| formula | case | method | remark | result |
|---|---|---|---|---|
| isolated Ir atom on defective free-standing ML 1H-WS2 (one V_S, upper S sublayer) | - | HSE06+rVV10 on r²SCAN+rVV10 geometries | the same calculation in r2SCAN+rVV10 missed its lab check | binding energy at the most stable site, relative to the free atom (positive = bound) 5.52 eV; transition-state energy relative to the isolated atom, for passage through the sheet -0.30 eV; ΔE at the most stable site, relative to an adatom on the defect-free sheet -2.83 eV; energy relative to an adatom on the pristine sheet at the transition state for passing through 2.39 eV |
| aqueous reaction of water with the SiCN model cluster Si(CH3)(OH)2-NHSiH3 that breaks the Si–N bond | neat H₂O, associative path, 3 added explicit H₂O | ωB97M-V/SMD//B3LYP-D4 | this method missed its lab check | electronic energy of the reactant complex relative to the isolated reactants -40.1 kJ/mol; relative electronic energy of TS1 (Si–O formation and H transfer, separated reactants set to zero) 40.6 kJ/mol; electronic energy of the intermediate (IM, adduct) relative to the separated-reactant asymptote 35.4 kJ/mol; electronic energy of TS2 (Si–N bond cleavage and 2 H transfers) relative to separated reactants 40.8 kJ/mol; electronic energy of the product complex relative to the isolated reactants -70.5 kJ/mol |
| single-layer SnSe with the SnS-type structure | -2% isotropic in-plane strain, all dipoles reversed in unison, cell fixed along the path | HSE06 on r²SCAN+rVV10 geometries | not checked against measurements; not at this method's own saddle | polarization switching barrier 33.16 meV per 4-atom cell |
| Al substituting for Si at the (131) twin boundary in C54 TiSi2 | one solute atom per 0.73 nm², with a the shortest axis and c the longest | RPBE | not checked against measurements | minimum segregation energy over all sites, relative to a substitutional site in bulk TiSi2 (negative if bound) -0.21 eV |